DFT results

DFT (PBEsol) predicts that the LaRh2CoGa4(11-20) surface (R-3m) (slab thickness = 4.2 Å) has a surface energy of 1.42 J/m². PET-OMat-S (machine-learned potential) gives the Hf2Sb(001) surface (I4/mmm) (slab thickness = 14.2 Å) a surface energy of 1.94 J/m². DFT (LDA) predicts that the (100) surface of MgMnGe (P4/nmm) (5.7 Å film) (remark: doubtful: it includes the strain energy of another functional's geometry) has a surface energy of 1.55 J/m². SevenNet-0 (machine-learned potential) predicts that the RuIr3Co(100) surface (C2/m) (slab thickness = 9.7 Å) has a surface energy of 2.91 J/m². PET-OMat-S (machine-learned potential) gives the LaAg3Sb2(10-10) surface (P-3m1) (slab thickness = 4.0 Å) a surface energy of 0.76 J/m². MACE-MPA-0 (machine-learned potential) predicts that the MnFe4(001) surface (Fmmm) (slab thickness = 9.9 Å) has a surface energy of 2.24 J/m². hybrid DFT (HSE06) predicts that the ZrPd5In4(101) surface (P4/mmm) (slab thickness = 13.0 Å) (remark: doubtful: it includes the strain energy of another functional's geometry) has a surface energy of 1.38 J/m². DFT (PBEsol) gives the ZrTi2Pt3Si3(11-20) surface (P3m1) (slab thickness = 6.3 Å) a surface energy of 2.24 J/m². DFT (r2SCAN) predicts that the (110) surface of MgHfCuZn (F-43m) (4.5 Å film) has a surface energy of 1.37 J/m². DFT (PBEsol) predicts that the WTi3O8(010) surface (Immm) (slab thickness = 9.8 Å) (remark: doubtful) has a surface energy of 0.96 J/m². DFT (r2SCAN) predicts that the Nb8W(110) surface (I4/mmm) (slab thickness = 13.8 Å) has a surface energy of 2.24 J/m². EAM (force field) predicts that the Ta3WMo2(110) surface (P4/mmm) (slab thickness = 9.0 Å) has a surface energy of 2.17 J/m². DFT (PBEsol) predicts that the IrNi2(001) surface (I4/mmm) (slab thickness = 20.6 Å) has a surface energy of 2.46 J/m². SevenNet-l3i5 (machine-learned potential) gives the BaIr4Si4(001) surface (I4/m) (slab thickness = 8.2 Å) a surface energy of 1.23 J/m². DFT (r2SCAN) gives the Sr3SSe2(11-20) surface (P-3m1) (slab thickness = 10.8 Å) a surface energy of 0.85 J/m². optB86b-vdW gives the (100) surface of HfRhNiZn (I-4m2) (10.1 Å film) (remark: doubtful: it includes the strain energy of another functional's geometry) a surface energy of 2.18 J/m².